First-principles data

compound & symmetry & system & theory & remark & result \\
\hline
orthorhombic disilicon dinitride oxide & Cmc2$_{1}$, #36 & hydrogen interstitial defect, charge 0, spin 1/2, about Cs symmetry, nucleus: Si with 1 O at 1.62 Å and 3 N at 1.72 to 1.73 Å, 3.32 Å from the atom with the most spin, mean of 2 alike & DD-PBE0 on HSE06 geometries & this charge is never the stable one; the isotropic part lacks core polarization & ²⁹Si Fermi contact term 0.89 MHz; anisotropic HF interaction constant b for ²⁹Si (defined by A∥ = a + 2b) -0.38 MHz \\
non-crystalline InGaZnO$_{4}$ formed by cooling at 270 kelvin per picosecond & - & In atom (bonded to 5 O at 2.04 to 2.24 Å) (the lower in coupling of 2 such), defect-free, melt-quenched sample 3 & HSE06 on r2SCAN geometries & such values missed their lab check, which had only other elements; a learned potential made the glass & C_Q(¹¹⁵In) -247 MHz \\
short-circuited CoSi$_{2}$(001)/Hf$_{0.5}$Zr$_{0.5}$O$_{2}$(001)/CoSi$_{2}$(001) capacitor with a ferroelectric Pca2_1 film and Si-terminated electrodes & - & 8 cation planes thick, ordered alloy, fluorite-type CoSi2 strained to fit the film, abrupt single-domain model, polarization counted from cubic fluorite, with 1 O removed for each outermost cation at its top interface, polarized away from the top interface & RPBE on r2SCAN+rVV10 geometries & the same calculation in HSE06 missed its lab check; the electrode is strained by up to 5.1% & electron barrier Φ$_{e}$ at the interface with negative bound polarization charge 1.37 eV; n-type SBH (polarization into the interface) 1.38 eV; p-type Schottky barrier with polarisation pointing away from the interface 2.78 eV; p-type SBH (polarization into the interface) 2.77 eV \\
bare Ru(0001) & - & reaction Hf(OtBu)4 → Hf(OtBu)3* + OtBu* (Hf(OtBu)4 = tetrakis(tert-butoxo)hafnium) at a full inhibitor layer of trimethoxy(propyl)silane (bound by Si(nPr)(OMe)3 → SiC6H15O3* + ½ H2; 1.9 per nm²), 1.57 nm² cell, gas at 10 Pa & transition-state theory on rev-vdW-DF2//r2SCAN+rVV10 & not checked against measurements; from a constrained structure, not a true saddle; the inhibitors move aside, over an unknown barrier; with estimated vibrations & decadic logarithm of the rate coefficient in s⁻¹ for reaction out of the adsorbed state at 250 °C -25.8 \\
CH$_{3}$-terminated amorphous SiO$_{2}$ (4.1 Si-CH$_{3}$ nm⁻²) & - & - & r2SCAN on r2SCAN+rVV10 geometries & one small patch, and a learned potential made the glass & high-frequency relative permittivity in the thickness direction at mid-thickness of a thin slab 2.3 \\
(0001) surface of fluorinated α-Al$_{2}$O$_{3}$, 15.3 F atoms/nm² & - & ligand transfer F* + Al(CH3)3 → CH3* + AlF(CH3)2, which hands CH3 to a top Al atom (originally bonded to 3 O and 3 F), cell area 1.37 nm² & rev-vdW-DF2//r2SCAN+rVV10 & not checked against measurements; a surface atom is also pulled from its site; the product has a lower form & overall reaction energy, separated reactants to separated products 1.76 eV; energy to desorb the gaseous product 1.55 eV \\
cubic diindium trioxide & - & iron interstitial defect, +3 charge state with 5 unpaired e⁻ & r2SCAN + T-matrix & not checked against measurements; the defect's scattering is probably a little low; a weak resonance can come from the cell's size; leaves out scattering by the defect's spin or reorientation & phonon-scattering resonance frequency f$_{res}$ 1.3 THz \\
the reaction Rh(CH2CHCH2)(CO)2* + O* → Rh(CH2CHCH)(CO)2* + OH* on Rh(211) & - & - & rev-vdW-DF2 & - & breaking C-H bond distance at the TS 1.45 Å; r(H···O) of the newly forming bond in the transition structure 1.32 Å; magnitude of the imaginary frequency at the transition state in the rigid-slab approximation 1679 1/cm; transition-state net Bader charge of the adsorbate -0.96 e; ΔE$_{ZPE}$‡ for the forward reaction -0.15 eV \\